First-principles data

crystal; symmetry; case; functional; result
monoclinic magnesium cadmium oxide Mg5CdO6; P2/m; in the Mg5ZnO6 lattice; HSE06+BSE; "binding energy of the lowest direct exciton 0.551 eV; refractive index at 589 nm with excitons 1.821"
orthorhombic RbKNaTiOF5; Imm2; -; HSE06+BSE; "binding energy of the lowest direct exciton 3.893 eV; energy of the lowest bright exciton 4.756 eV"